Simulation summary

BaTaS3 [P63/mmc], (10-10) surface by PBEsol → surface energy per unit area 0.29 J m⁻²
tetragonal Hf$_{3}$SiO$_{8}$ [I$\bar{4}$2m] by r²SCAN+rVV10 → net magnetization 0.00 Bohr magnetons per atom